HSE06 hybrid DFT run on ZrHfO₄ [P1̄, No. 2], rhodium on the zirconium site (Rh_Zr), an ordered alloy (remark: this charge state isn't settled) finished: minimum Rh–O interatomic distance in charge state +3 = 1.81 Å, Rh off-site displacement, q = +3 = 0.43 Å, minimum Rh–O interatomic distance in charge state +1 = 1.89 Å, Rh off-site displacement, q = +1 = 0.20 Å, minimum Rh–O interatomic distance in charge state 0 = 1.93 Å, Rh off-site displacement, q = 0 = 0.21 Å
DD-RSH-CAM run on TiZrPb₂O₆ [R3m, No. 160], rhodium on the lead site (Rh_Pb), on the 3a site with 9 O neighbours at a mean 2.77 Å finished: minimum Rh–O interatomic distance in charge state +4 = 1.85 Å, Rh off-site displacement, q = +4 = 1.54 Å, minimum Rh–O interatomic distance in charge state +3 = 1.83 Å, Rh off-site displacement, q = +3 = 1.92 Å, minimum Rh–O interatomic distance in charge state +1 = 1.89 Å, Rh off-site displacement, q = +1 = 0.83 Å